* KAlP2S6 [Fdd2]: r2SCAN+rVV10 hole effective mass along the c axis 1.9 m₀, hole effective mass along b 3.1 m₀, hole effective mass along a 5.7 m₀
* Cs2CrTiS4 [Fddd]: r2SCAN+rVV10 hole effective mass along a 2.2 m₀, hole effective mass along b 31 m₀
* YMn3(BO3)4 [R3]: r2SCAN+U hole effective mass m_h* in the (001) plane 6.6 m₀, hole effective mass along the c axis 7.6 m₀
* Sr2VN3 [Cmcm]: r2SCAN hole effective mass along b 1.6 m₀, hole effective mass along the c axis 1.9 m₀, hole effective mass along a 6.7 m₀
* CaNbF7 [P21/m]: r2SCAN hole effective mass along b 2.2 m₀, m_h at 12° to [100] 10 m₀, hole effective mass at 12 degrees from the direction perpendicular to the ab plane 16 m₀
* KNa4FeO4 [Pbca]: r2SCAN+U hole effective mass along a 7.9 m₀
* Na2Se2 [P63/mmc]: r2SCAN+rVV10 hole effective mass m_h* in the (001) plane 3.1 m₀, hole effective mass along the c axis 0.95 m₀
* ThP2O6F2 [P-3m1]: r2SCAN+rVV10 hole effective mass m_h* in the (001) plane 2.4 m₀, hole effective mass along the c axis 5.3 m₀
* LiBaBiS3 [P21/m]: r2SCAN+rVV10 hole effective mass at 16° from the a* axis 0.96 m₀, hole effective mass along b 1.2 m₀, m_h* (16° from c) 3.5 m₀
* Ba4GdSbO8 [Cmmm]: r2SCAN hole effective mass along b 2.2 m₀, hole effective mass along a 12 m₀, hole effective mass along the c axis 17 m₀
* C17H17NO3 [P21/m]: r2SCAN+rVV10 hole effective mass along b 2.1 m₀, [101] hole mass 2.4 m₀
* nabimusaite (KCa12Si4O18(SO4)2F): r2SCAN hole effective mass m_h* in the (001) plane 7.8 m₀
* Cs2RbAgCl4 [Cmcm]: r2SCAN+rVV10 hole effective mass along a 6.9 m₀, hole effective mass along the c axis 22 m₀
* HgGa4Sb4Te [R3m]: r2SCAN+rVV10 hole effective mass m_h* in the (001) plane 0.23 m₀, hole effective mass along the c axis 0.87 m₀
* Nd4S3Br6 [C2/c]: r2SCAN+rVV10 hole effective mass along a 3.5 m₀, hole effective mass along b 5.1 m₀, out-of-plane hole effective mass (⊥ ab) 8.0 m₀
* Tm6ReO12 [R-3]: r2SCAN hole effective mass m_h* in the (001) plane 19 m₀, hole effective mass along the c axis 4.7 m₀
* KSeO2F [P21/m]: r2SCAN hole effective mass at 7° from the a* axis 2.0 m₀, m_h* (7° from c) 4.6 m₀, hole effective mass along b 8.1 m₀
* RbTlS [P3m1]: r2SCAN+rVV10 hole effective mass m_h* in the (001) plane 2.2 m₀, hole effective mass along the c axis 0.67 m₀
* LiY2PtO6 [P21/c]: r2SCAN m_h at 7° to [100] 3.9 m₀, hole effective mass along b 4.3 m₀, hole effective mass at 7 degrees from the direction perpendicular to the ab plane 5.4 m₀
* CaZr4O9 [C2/m]: r2SCAN hole effective mass along the c axis 2.7 m₀, hole effective mass along b 4.0 m₀
* Na3Tl(TeO3)2 [P-3]: r2SCAN hole effective mass m_h* in the (001) plane 3.3 m₀, hole effective mass along the c axis 2.5 m₀
* Na3Mn(BO3)(PO4) [P21/m]: r2SCAN+U hole effective mass along b 3.1 m₀
* VRe2O9 [Cmc21]: r2SCAN+U+rVV10 hole effective mass along a 41 m₀
* Zn2Ga2O5 [R3m]: r2SCAN hole effective mass m_h* in the (001) plane 1.6 m₀